DFT results

* (010)-oriented Cs2MnSnTe4 surface [Fddd, no. 70], outermost layer 2 Te, subsurface Cs2MnSn: r²SCAN+rVV10 moment within spheres of topmost atoms (Mn) 4.36 μB
* (21-30)-oriented hexagonal perovskite rubidium nickel chloride surface, outermost layer Cl, subsurface Cl, Rb and Cl: r²SCAN+U moment within spheres of topmost atoms (Ni) 1.67 μB
* UNi2B2C [I4/mmm], (112) surface, ending in B over UNi2C: r2SCAN moment within spheres of topmost atoms (U) 1.99 μB
* (010)-oriented Zn2MnTe3 surface [Cc, no. 9], outermost layer ZnMnTe2, subsurface Zn2Te2: r²SCAN+rVV10 moment within spheres of topmost atoms (Mn) 4.40 μB
* (110)-oriented Rb3CrF7 surface [P4/mbm, no. 127], outermost layer a half-occupied layer of Rb2F2, subsurface Rb: r²SCAN+U moment within spheres of topmost atoms (Cr) 1.62 μB
* (10-11)-oriented RbYbS2 surface [R-3m, no. 166], outermost layer a half-occupied layer of S, subsurface a half-occupied layer of Yb, a half-occupied layer of S and Rb: r²SCAN+rVV10 moment within spheres of topmost atoms (Yb) 0.71 μB
* SrZnNiF6 [P-31c], (10-12) surface, ending in 2 F over 2 F and ZnNi: r²SCAN+U moment within spheres of topmost atoms (Ni) 1.71 μB
* (110)-oriented MnInCr4S8 surface [F-43m, no. 216], outermost layer a half-occupied layer of S, subsurface Cr, a half-occupied layer of S and MnInCr2S4: r2SCAN moment within spheres of topmost atoms (Cr) 2.49 μB, moment within spheres of topmost atoms (Mn) 4.15 μB
* Ni2FeO2(BO3) [Pbam, no. 55], (111) face, outermost layer FeO (out of FeO2B), subsurface O, OB (out of FeO2B) and Ni2O4: r²SCAN+U moment within spheres of topmost atoms (Fe) 3.57 μB, moment within spheres of topmost atoms (Ni) 1.59 μB
* Sc5Si2Te [I4/mcm], (110) surface, ending in half a plane of Sc2Te2 over 2 Sc: r2SCAN moment within spheres of topmost atoms (Sc) 0.54 μB
* (110)-oriented MgAlCrO4 spinel surface [Imma, no. 74], outermost layer a half-occupied layer of Mg, subsurface AlCrO4: r²SCAN+U moment within spheres of topmost atoms (Cr) 2.38 μB
* Bi2FeSbO8 [Cmmm], (110) surface, ending in half a plane of Bi over 2 O: r2SCAN moment within spheres of topmost atoms (Fe) 3.60 μB
* (110)-oriented EuPt4In surface [F-43m, no. 216], outermost layer a half-occupied layer of Pt, subsurface EuPt2In: r2SCAN moment within spheres of topmost atoms (Eu) 6.72 μB
* (100)-oriented FeCoSn2 surface [P2/m, no. 10], outermost layer a half-occupied layer of Fe, subsurface Co: r2SCAN moment within spheres of topmost atoms (Fe) 2.90 μB
* (100)-oriented MnPd2 surface [Pnma, no. 62], outermost layer MnPd, subsurface Pd: r2SCAN moment within spheres of topmost atoms (Mn) 4.24 μB
* (001)-oriented Magnéli phase V7O13 surface, outermost layer O, subsurface V2O, O and O: r2SCAN moment within spheres of topmost atoms (V) 0.81 μB
* (211)-oriented cubic SrVO3 surface, outermost layer a half-occupied layer of O, subsurface SrVO: r2SCAN moment within spheres of topmost atoms (V) 0.31 μB
* (001)-oriented η-manganese(II) nitride surface [I4/mmm, no. 139], outermost layer MnN, subsurface Mn: r2SCAN moment within spheres of topmost atoms (Mn) 3.54 μB
* HfMn2 [P63/mmc], (10-11) surface, ending in half a plane of Mn over 2 Mn: r2SCAN moment within spheres of topmost atoms (Mn) 3.93 μB
* (111)-oriented L12 Ni3Pd surface, outermost layer Ni3Pd, subsurface Ni3Pd: r2SCAN moment within spheres of topmost atoms (Ni) 0.95 μB, moment within spheres of topmost atoms (Pd) 0.29 μB
* (0001)-oriented NiNb3Se6 surface [P6322, no. 182], outermost layer a half-occupied layer of Ni, subsurface 3 Se: r2SCAN moment within spheres of topmost atoms (Ni) 0.82 μB
* (100)-oriented Ni2Pt3Zn surface [P4/mmm, no. 123], outermost layer a half-occupied layer of Pt, subsurface Ni2Zn: r2SCAN moment within spheres of topmost atoms (Pt) 0.23 μB, moment within spheres of topmost atoms (Ni) 1.09 μB
* (221)-oriented LaNiB3O7 surface [Cmme, no. 67], outermost layer 2 O, subsurface B: r²SCAN+U moment within spheres of topmost atoms (Ni) 1.64 μB
* (101)-oriented U2SbN2 surface [I4/mmm, no. 139], outermost layer a half-occupied layer of Sb, subsurface N: r2SCAN moment within spheres of topmost atoms (U) 1.32 μB
* WMnIr6 [P4/mmm], (201) surface, ending in WMnIr6 over WMnIr6: r2SCAN moment within spheres of topmost atoms (Mn) 4.02 μB
* (110)-oriented GdAl surface [Pbcm, no. 57], outermost layer Gd, subsurface Gd and Gd: r2SCAN moment within spheres of topmost atoms (Gd) 7.44 μB
* (110)-oriented Nb5Mn4P4 surface [I4/m, no. 87], outermost layer a half-occupied layer of Nb, subsurface Nb and P: r2SCAN moment within spheres of topmost atoms (Mn) 2.67 μB
* (001)-oriented tetragonal copper manganese arsenide surface [P4/nmm, no. 129], outermost layer Mn, subsurface As: r2SCAN moment within spheres of topmost atoms (Mn) 4.20 μB
* scheelite-type yttrium chromate(V), (001) face, outermost layer 2 O, subsurface YCr: r²SCAN+U moment within spheres of topmost atoms (Cr) 0.79 μB
* (311)-oriented spinel nickel germanate surface, outermost layer a half-occupied layer of Ni, subsurface 4 O: r²SCAN+U moment within spheres of topmost atoms (Ni) 1.53 μB
* (102)-oriented NdMnGeH surface [P4/nmm, no. 129], outermost layer MnH, subsurface Ge: r2SCAN (remark: 4f moments left out) moment within spheres of topmost atoms (Mn) 3.98 μB
* (110)-oriented CrTiTaO6 surface [P42nm, no. 102], outermost layer 3 O, subsurface Cr2Ti2Ta2O6: r²SCAN+U moment within spheres of topmost atoms (Cr) 2.35 μB